Computed values

Formula; Space group; Functional; Result
Cs3Sc3NpS8; R-3m; HSE; theoretical min. direct gap 2.86 eV
CeBr3; P6_3/m, hexagonal; HSE; theoretical min. direct gap 4.34 eV
LiTlSrF6; P312; HSE; "theoretical min. direct gap 5.78 eV; theoretical E_gap with SO coupling 5.64 eV; theoretical lowest direct energy gap with spin–orbit effects 5.75 eV"
Cs2Cu3F8; C2/m, monoclinic; HSE; theoretical min. direct gap 4.49 eV